First-principles data

hexagonal hafnium in P63/mmc, vacancy-assisted Ru migration, substitutional on the Hf site, paired with V_Hf
functional: optB86b-vdW on r²SCAN geometries
remark: the same calculation in r2SCAN missed its lab check on differences between solutes
activation energy for diffusion including vacancy formation, thermal equilibrium vacancies: 2.98 eV
activation energy of diffusion at a fixed vacancy concentration: 0.66 eV

tetragonal copper dialuminide in I4/mcm, vacancy-assisted Ag migration, Al sublattice, paired with V_Al, rich limits at the elemental references or the onset of spontaneous vacancy formation, other compounds not considered
functional: PBEsol on r²SCAN geometries
remark: the same calculation in r2SCAN missed its lab check; diffusion in real samples may be far faster
Ea for diffusion, equilibrium cv, Cu-rich: 1.72 eV
Ea for diffusion, equilibrium cv, Al-rich: 1.98 eV

TiAlN2 in I41/amd, Si migration by the vacancy mechanism, an ordered alloy, on N's site, paired with a vacancy of N
functional: optB86b-vdW on r²SCAN geometries
remark: the same calculation in r2SCAN missed its lab check; diffusion in real samples may be far faster
diffusion activation energy at the equilibrium vacancy concentration, N2 reference: 6.50 eV

trigonal diniobium nitride in P-31m, vacancy-assisted Ni migration, Nb sublattice, paired with V_Nb, rich limits at the elemental references or the onset of spontaneous vacancy formation, other compounds not considered
functional: RPBE on r²SCAN geometries
remark: the same calculation in r2SCAN missed its lab check; diffusion in real samples may be far faster
Ea for diffusion, equilibrium cv, Nb-rich: 5.11 eV
Ea for diffusion, equilibrium cv, N-rich: 3.89 eV

trigonal ditungsten carbide in P-31m, vacancy-assisted Ag migration, W sublattice, paired with V_W, rich limits at the elemental references or the onset of spontaneous vacancy formation, other compounds not considered
functional: optB86b-vdW on r²SCAN geometries
remark: the same calculation in r2SCAN missed its lab check; diffusion in real samples may be far faster
Ea for diffusion, equilibrium cv, W-rich: 4.47 eV
Ea for diffusion, equilibrium cv, C-rich: 4.39 eV

tetragonal iridium oxide in P42/mnm, vacancy-assisted Al migration, Ir sublattice, paired with V_Ir, rich limits at the elemental references or the onset of spontaneous vacancy formation, other compounds not considered
functional: optB86b-vdW on r²SCAN geometries
remark: the same calculation in r2SCAN missed its lab check; diffusion in real samples may be far faster
Ea for diffusion, equilibrium cv, Ir-rich: 7.60 eV
Ea for diffusion, equilibrium cv, O-rich: 4.76 eV

cubic tantalum carbide in Fm-3m, vacancy-assisted Ru migration, C sublattice, paired with V_C, rich limits at the elemental references or the onset of spontaneous vacancy formation, other compounds not considered
functional: RPBE on r²SCAN geometries
remark: the same calculation in r2SCAN missed its lab check; diffusion in real samples may be far faster
Ea for diffusion, equilibrium cv, Ta-rich: 2.40 eV
Ea for diffusion, equilibrium cv, C-rich: 2.82 eV

hexagonal zirconium diboride in P6/mmm, vacancy-assisted Co migration, Zr sublattice, paired with V_Zr, rich limits at the elemental references or the onset of spontaneous vacancy formation, other compounds not considered
functional: optB86b-vdW on r²SCAN geometries
remark: the same calculation in r2SCAN missed its lab check; may not be converged with the cell's size; an upper bound; a lower path may be missing; diffusion in real samples may be far faster
Ea for diffusion, equilibrium cv, Zr-rich: 9.62 eV
Ea for diffusion, equilibrium cv, B-rich: 6.46 eV

tetragonal dititanium nitride in P42/mnm, vacancy-assisted Li migration, Ti sublattice, paired with V_Ti, rich limits at the elemental references or the onset of spontaneous vacancy formation, other compounds not considered
functional: r2SCAN
remark: this method missed its lab check; diffusion in real samples may be far faster
Ea for diffusion, equilibrium cv, Ti-rich: 5.95 eV
Ea for diffusion, equilibrium cv, N-rich: 3.74 eV

orthorhombic titanium disilicide in Fddd, Ti diffusion via vacancies, self-diffusion, cell setting with a < b < c, chemical potentials bounded by the elemental phases or spontaneous vacancy formation, competing compounds not considered
functional: r2SCAN
remark: this method missed its lab check; an upper bound; diffusion in real samples may be far faster
Ea for diffusion, equilibrium cv, Ti-rich: 7.99 eV
Ea for diffusion, equilibrium cv, Si-rich: 6.41 eV

cubic scandium trialuminide in Pm-3m, vacancy-assisted Fe migration, Al sublattice, paired with V_Al, rich limits at the elemental references or the onset of spontaneous vacancy formation, other compounds not considered
functional: RPBE on r²SCAN geometries
remark: the same calculation in r2SCAN missed its lab check; diffusion in real samples may be far faster
Ea for diffusion, equilibrium cv, Al-rich: 2.80 eV
Ea for diffusion, equilibrium cv, Sc-rich: 2.21 eV

TiAl3 in I4/mmm, Ta migration by the vacancy mechanism, on Al's site, paired with a vacancy of Al, rich limits set by the pure elements or spontaneous vacancies, ignoring other compounds
functional: PBEsol on r²SCAN geometries
remark: the same calculation in r2SCAN missed its lab check; a lower, disordered structure isn't counted; an upper bound; diffusion in real samples may be far faster
Ea for diffusion, equilibrium cv, Ti-rich: 2.98 eV
Ea for diffusion, equilibrium cv, Al-rich: 3.52 eV